* Sc₄Ir₃Hg₂ [I4/mmm], along: 0 0 1: DFT-r2SCAN ideal tensile strength 8.2 GPa, tensile strain at the peak stress 13 %